Calculated properties

In2S3 [R-3m], -1% uniaxial strain along [1-100] by LDA → energy difference ΔE with respect to the unstrained lattice 0.694 meV per atom, σ (uniaxial, tension positive) -1.059 GPa
CdZn3S4 [P3m1], +2% biaxial strain in the (0001) plane by PET-OMAD-S (machine-learned potential) → energy difference ΔE with respect to the unstrained lattice 6.528 meV per atom, ⟨σ∥⟩ (tension positive) 2.489 GPa
Sc2GaLaO6 [R3, #146], (10-10) in-plane biaxial strain of -2.4% by PET-OMAD-S+D3(BJ) (machine-learned potential) → energy difference ΔE with respect to the unstrained lattice 9.110 meV per atom, ⟨σ∥⟩ (tension positive) -4.723 GPa
LuLaO3 [P3m1, #156], (0001) in-plane biaxial strain of +2%, no out-of-plane cell relaxation by PBEsol → energy difference ΔE with respect to the unstrained lattice 12.08 meV per atom, ⟨σ∥⟩ (tension positive) 6.833 GPa
wurtzite LiF, (0001) in-plane biaxial strain of +2% by PET-OMAD-S (machine-learned potential) → energy difference ΔE with respect to the unstrained lattice 1.605 meV per atom, ⟨σ∥⟩ (tension positive) 1.135 GPa
Ga2In2Se3Te [P3m1, #156], (0001) in-plane biaxial strain of -1.5% by PET-OMat-S+D3(BJ) (machine-learned potential) → energy difference ΔE with respect to the unstrained lattice 3.190 meV per atom, ⟨σ∥⟩ (tension positive) -1.221 GPa
Ba3Ti2O7 [Fmm2], +1% biaxial strain in the (001) plane by PBEsol → energy difference ΔE with respect to the unstrained lattice 1.992 meV per atom, ⟨σ∥⟩ (tension positive) 2.525 GPa
Ni5S8 [C2/m, #12], (001) in-plane biaxial strain of +2%, no out-of-plane cell relaxation by MACE-MPA-0 (machine-learned potential) → energy difference ΔE with respect to the unstrained lattice 6.562 meV per atom, ⟨σ∥⟩ (tension positive) 3.171 GPa
zinc-blende GaSb, +3% [001] uniaxial strain by PBE+D3(BJ) → energy difference ΔE with respect to the unstrained lattice 4.490 meV per atom, σ (uniaxial, tension positive) 1.745 GPa
wurtzite CuI, -0.8% [0001] uniaxial strain by PBE → energy difference ΔE with respect to the unstrained lattice 0.368 meV per atom, σ (uniaxial, tension positive) -0.478 GPa
ordered NiSi0.75Ge0.25 [Pm, #6], (010) in-plane biaxial strain of -3.6%, no out-of-plane cell relaxation by PBEsol (remark: doubtful) → energy difference ΔE with respect to the unstrained lattice 38.35 meV per atom
Al2GaIn2Sb5 [Imm2, #44], sheared by +1.5% between the [010] and [100] axes by PET-MAD-S 1.6+D3(BJ) (machine-learned potential) → energy difference ΔE with respect to the unstrained lattice 0.310 meV per atom, shear stress 0.221 GPa